Rb2SrGeBr6 [P21/c] by r²SCAN+rVV10 => volume 34.8 Å³ per atom
Y2ScAl [Imm2] by DFT-r2SCAN => elastic constant (C44) 24.9 GPa, elastic constant (C55) 53.3 GPa, elastic constant (C66) 54.5 GPa
Cs3AgPb2Br9 [P-3m1] by r²SCAN+rVV10 => volume 36.6 Å³ per atom
Sc3AuAl3Sn2 [P-62m] by DFT-r2SCAN => elastic constant (C11) 128 GPa, elastic constant (C12) 70.5 GPa, elastic constant (C13) 59.4 GPa, elastic constant (C33) 161 GPa, elastic constant (C44) 49.9 GPa
CsSrMn2I8 [P-3] by r²SCAN+U+rVV10 => magnetisation 0.20 T, spin polarisation at Fermi level 100 %
(NH4)2SeBr6 [Fm-3m] by r²SCAN+SOC => valence split off energy 0.27 eV, valence spin splitting 0.00 meV, valence spin splitting coefficient α 0.00 eV Å, conduction spin splitting 0.00 meV, conduction spin splitting coefficient α 0.00 eV Å
Nb3In [P4/mmm] by DFT-r2SCAN => nearest neighbours (Nb–In) 2.90 Å, nearest neighbours (Nb–Nb) 2.90 Å
BaIn4 [C2/m] by DFT-r2SCAN => field gradient Vzz (Ba) 1.67 ×10²¹ V/m², field gradient's asymmetry (Ba) 0.20, quadrupole coupling size (Ba) 9.54 MHz, highest NQR line (Ba) 4.80 MHz
Y2VZnN [P4/mmm] by DFT-r2SCAN => unscreened plasma energy of free electrons 2.53 eV, least unscreened plasma energy over polarisations 2.45 eV, lowest plasmon 9.21 eV, sunlight absorbed by an opaque piece 49 %, daylight through a 10 nm film 28 %, width of hyperbolic range 0.00 eV
Hf2Ni2Cu2InAl [P-4m2] by DFT-r2SCAN => electrons per atom (filled shells, In 5s) 1.1, band centre from the Fermi level (filled shells, In 5s) -6.87 eV, electrons per atom (filled shells, In 5p) 2.7, band centre from the Fermi level (filled shells, In 5p) -3.32 eV, electrons per atom (filled shells, Al 3p) 2.7, band centre from the Fermi level (filled shells, Al 3p) -3.29 eV
CsSrCrO4 [P21/m] by r²SCAN+U => other spins edge below the valence band top 2.47 eV, other spins edge above the conduction band bottom 0.80 eV
PbUF6 [Cmme] by DFT-HSE06 => sizes of the largest moments within atomic spheres (U) 1.68 μB